Calculated properties

Calculations on tetragonal VMg2O4 (space group I4/mmm) with r2SCAN+U (remark: the magnetic order is undecided) yield a largest site-resolved magnetic moment of 0.75 Bohr magnetons and a saturation magnetization of 0.00 T.
Calculations on rhombohedral AgPd2Cs2 (space group R-3m) with r2SCAN+rVV10 (remark: the magnetic order is undecided) yield a largest site-resolved magnetic moment of 0.01 Bohr magnetons, a saturation magnetization of 0.01 T and an absolute value of the spin polarization at EF of 18 %.